Crystal, Case, Method, Remark, ⁶⁹Ga isotropic hyperfine coupling [MHz], Axial hyperfine coupling constant b of ⁶⁹Ga (with A∥ = a + 2b) [MHz]
hexagonal GaN, "Rh at an interstitial site (Rh_i), charge +1, spin 1, about C3v symmetry, nucleus: Ga with 4 N at 1.92 to 1.94 Å, 4.12 Å from the atom with the most spin, mean of 3 alike", PBEsol on HSE06 geometries, the isotropic part lacks core polarization, 96.2, 5.81